Computed values

Crystal; Space group; Method; Remark; ΔE_f [eV atom⁻¹]
monoclinic BiTeSe; No. 12; HSE; doubtful: it includes the strain energy of another functional's geometry; -0.25